gas-phase dissociative ionization e⁻ + tBuI → tBu⁺ + I + 2 e⁻, parent molecule: tert-butyl iodide
functional: PBE0-D3(BJ)//ωB97X-D3(BJ)
thermochemical threshold at 0 K: 8.94 eV

gas-phase dissociative ionization e⁻ + Si(nPr)(OMe) → Si(OMe)⁺ + nPr + 2 e⁻
functional: PBE0-D3(BJ)//ωB97X-D3(BJ)
remark: not checked against measurements
thermochemical threshold at 0 K: 9.21 eV